Simulation summary

Task: estimate the PBEsol on HSE06 geometries result for a magnesium-vacancy complex in diamond (carbon) (charge -3, spin 1/2, about Ci symmetry, nucleus: C with 4 C at 1.53 to 1.55 Å, 4.45 Å from the atom with the most spin, mean of 2 alike) (remark: not a gapped ground state in this method).
Answer: A_iso(¹³C) 8.03 MHz, dipolar part of the ¹³C hyperfine interaction, (A∥ − A_iso)/2 1.19 MHz and Voronoi spin population of the atom 0.009 electrons

Q: What does HSE06 give for a defect pair of substitutional oxygen on the carbon site and substitutional gallium on the silicon site in 4H-silicon carbide (4H polytype, charge 0, spin 1/2, on the hexagonal site of Si and the quasi-cubic site of C, about C1 symmetry, nucleus: C with 4 Si at 1.88 to 1.89 Å, 4.58 Å from the atom with the most spin)?
A: The A_iso(¹³C) is 29.9 MHz, the dipolar part of the ¹³C hyperfine interaction, (A∥ − A_iso)/2 is 1.28 MHz, the Voronoi spin population of the atom is 0.017 electrons, the s contribution to the site's PAW-sphere spin magnetisation is 0.004 electrons and the site-projected net spin of p character (PAW sphere) is 0.007 electrons.